DFT results

amorphous In-Ga-Zn oxide (In:Ga:Zn = 5:1:6), In atom (bonded to 6 O at 2.09 to 2.30 Å), defect-free, quenched sample 7 by r2SCAN with semicore states (remark: such values missed their lab check, which had only other elements; a learned potential made the glass) → ¹¹⁵In quadrupolar coupling constant C_Q -170 MHz
a-InGaZnO (In:Ga:Zn = 2:1:1), In atom (with a share of the trapped electrons; neighbours O at 2.14, 2.17, 2.21 and 2.39 Å; H at 2.30 Å; nearest metal Zn at 2.88 Å; 1.89 Å from the defect) at an O vacancy with one H 2.6 Å away (charge -1; as H on metal; the missing O was bonded to 2 In and 2 Zn; the metals nearest to the vacant site are Zn at 1.6 Å, In at 1.9 Å, In at 2.1 Å, Zn at 2.5 Å and Zn at 3.5 Å) by DFT-r2SCAN (remark: such values missed their lab check, which had only other elements; a learned potential made the glass; metals trap two of the electrons, and in HSE06 such forms are almost never as stable as charge +1) → ¹¹⁵In quadrupolar coupling constant C_Q 234 MHz, quadrupolar asymmetry 0.51